First-principles data

formula, space group, case, theory, remark, result, expt.
Zn₁₀Cs₂P₃I₁₃, Cm, -, r2SCAN+rVV10, -, formation energy -0.74 eV per atom, -
Na₂O₂ (sodium peroxide), P6̄2m, -, "HSE06, of the electrons alone, at long wavelengths", -, birefringence 0.153; refractive index 1.505, -
LiMg2HgCd2, Pmma, -, PBEsol, -, formation energy -0.23 eV per atom, -
Au₂Mg₂Ba, I4/mmm, -, r2SCAN, -, density 7.62 g/cm³; energy above competing phases -17 meV/atom; cohesive energy 3.11 eV/atom; states at Fermi level 0.42 per eV per atom, -
CaPb2Bi2Sb2, R-3m, -, r2SCAN, -, magnetic moment 0.00 μB per atom, -
MnS, P63/mmc, -, r2SCAN, -, magnetic moment 0.00 μB per atom, -
chalcopyrite-type zinc tin antimonide, -, element: Sb, "a learned potential, harmonic, on a structure that the potential relaxed and DFT didn't", -, "lowest optical phonon at Γ (negative if imaginary) by a learned potential 46 cm⁻¹; highest phonon at Γ without the LO shift by a learned potential 211 cm⁻¹; lowest phonon among the waves that double the cell (negative if imaginary) by a learned potential 36 cm⁻¹; most imaginary phonon (negative, or 0 if there is none) by a learned potential 0 cm⁻¹; top of the phonon spectrum by a learned potential 218 cm⁻¹; mean phonon frequency by a learned potential 131 cm⁻¹", -
rock-salt ytterbium monosulfide, -, -, r2SCAN+rVV10, -, magnetic moment 0.00 μB per atom, -
YBr₃ (yttrium(III) bromide), R3̄, -, r2SCAN+rVV10, -, density 3.99 g/cm³; energy above competing phases -245 meV/atom; cohesive energy 4.33 eV/atom, "density 3.95 g/cm³ (FeCl3 type), cohesive energy 4.12 eV per atom (heats of formation)"
ZrPbTl₂S₄, C2/c, -, HSE06, -, theoretical least direct gap 2.36 eV, -
Pd₃Mg₃GeSb₂, P3m1, -, "r2SCAN, for the best-conducting or the mean polarisation", -, energy of the lowest plasmon for the best-conducting or the mean polarisation 2.39 eV, -
AlAgCs₂P₂, Ibam, -, DD-RSH-CAM with spin-orbit coupling, -, theoretical band gap 2.00 eV, -
LuScB₂O₆, P2/c, -, r2SCAN, -, electronic permittivity by r2SCAN 3.45, -
PdBi2, I4/mmm, compare: structure, PBEsol against the same structure, -, energy in PBEsol above the lower structure in its try's report 42 meV per atom, -
Cu₃K₃P₂, Cmcm, "gap: own, wavelength: 589, thickness: 500", "r2SCAN with spin-orbit coupling, by independent particles and with the shift to r2SCAN+rVV10's gap, where absorption reaches 1 per μm", "by direct transitions alone, 0.17 eV above the indirect gap", photon energy at which absorption reaches 1 per μm with spin-orbit coupling 0.95 eV, -
TbLi₂O₂, I4/mmm, -, r2SCAN, -, volume 9.7 Å³ per atom, -
GaLa₃Cl₃, Pm3̄m, -, PBEsol, -, ratio of the highest to the lowest resistivity by direction 1.00; phonon-limited resistivity at 300 K along the best direction 28.33 μΩ cm; resistivity at 300 K of a square wire 8 nm wide 80.1 μΩ cm; Drude lifetime of the electrons at 300 K 28.8 fs; plasma energy in PBEsol 2.45 eV; phonon-limited resistivity at 77 K by Ziman's formula 5.07 μΩ cm, -
PbSe₂ (lead diselenide), I4/mcm, -, rev-vdW-DF2, -, magnetic moment 0.00 μB per atom, -
LaRaTlBr₆, P6̄, -, r2SCAN+rVV10, -, density 6.05 g/cm³; cohesive energy 3.99 eV/atom, -
TiMgNa₂S₄, I4̄, -, r2SCAN, -, volume 25.0 Å³ per atom, -
PbIrRbH₆, P6₃mc, -, "at 0 K, r2SCAN", -, largest clamped Pockels coefficient r 6.01 pm/V; largest clamped n³r over the permittivity along the field 5.10 pm/V; clamped n³r in the best direction 52.7 pm/V, -
Zr₂GaGeTe₂, P4̄m2, -, r2SCAN, -, phonon-limited resistivity at 300 K along the best direction 18.35 μΩ cm; ratio of the highest to the lowest resistivity by direction 3.39; phonon-limited resistivity at 77 K by Ziman's formula in r2SCAN 3.74 μΩ cm; rise of the phonon-limited resistivity with temperature at 300 K in r2SCAN 0.36 % per K; Drude lifetime of the electrons at 300 K in r2SCAN 17.5 fs; plasma energy in r2SCAN 3.42 eV, -
AcNaSb₂Se, P2₁/m, -, r2SCAN+rVV10, -, formation energy -1.22 eV per atom, -
Ca2GeN2, P42/mbc, -, r2SCAN, -, volume 15.6 Å³ per atom, -
In2AsP, P3m1, -, HSE06+D3, -, volume 26.0 Å³ per atom, -
Bi₄Pd₃Rb, P3̄m1, -, r2SCAN, -, volume 27.9 Å³ per atom, -
ScYLa, I4mm, -, r2SCAN, -, density 4.71 g/cm³; states at Fermi level 1.222 per eV per atom, -
Cs2NaGaAs2, Ibam, -, r2SCAN, -, electronic permittivity 6.62, -
Pd₆Y₂B, Fm3̄m, -, PBEsol, -, magnetic moment 0.00 μB per atom, -
Li5NCl2, P-3m1, -, r2SCAN, -, static dielectric constant 9.8, -
ZnCaF₄, I4/mcm, -, r2SCAN, -, magnetic moment 0.00 μB per atom, -
Zr2PTe, P63/mmc, no spin, r2SCAN, -, density 6.55 g/cm³; cohesive energy 5.63 eV/atom; states at Fermi level 0.38 per eV per atom, -